{"compound": "clean GaN(10-10)", "system": "C atom (bonded to H and 2 O, and to N of the surface) of intact adsorbed HCOOH, 1.01 nm⁻² coverage", "method": "r2SCAN+rVV10", "remark": "at best metastable, as a reacted form is lower", "interatomic distance between bonded C and H atoms [Å]": 1.10, "interatomic distance between bonded C and O atoms [Å]": 1.40, "interatomic distance of the C-N bond (adsorbate to substrate) [Å]": 1.51, "z coordinate relative to the highest non-hydrogen atom of the slab without adsorbate [Å]": 1.4}
{"compound": "near-interfacial V_O defect containing 2 added H atoms, m-HfO2(001) on a-SiO2", "system": "distance to interface 1 = 5.9 Å, in m-HfO2", "method": "HSE06", "remark": "one site in one model; an unsure charge correction; its depth differs with its charge; not checked against measurements", "binding energy (positive if bound) relative to 2 free H atoms (Fermi level at the CBM of monoclinic HfO2) [eV]": 6.10}
{"compound": "subsurface interstitial B under the ferromagnetic Ni(100) surface", "system": "1.8 B atoms/nm², most stable site 2.15 to 4.3 Å deep", "method": "rev-vdW-DF2", "remark": "this method missed its lab check on pure metals", "formation energy of absorbed B from gas-phase BH3 with 3/2 H2(g) as by-product (negative means exothermic) [eV]": -0.94, "energy relative to the B adatom [eV]": 0.84}
{"compound": "α-quartz SiO2(0001) with a geminal silanol density of 9.7 nm⁻²", "system": "C atom (in a molecule with no bond to the surface; bonded to 3 H and C) of intact adsorbed acetic acid, 0.70 nm⁻² coverage", "method": "HSE06 ΔSCF on r2SCAN+rVV10 geometries", "remark": "its lab check passed, but had no case like this", "binding energy Eb of the carbon 1s level with respect to the vacuum level of the surface without adsorbates (calibrated to one measured line) [eV]": 291.73}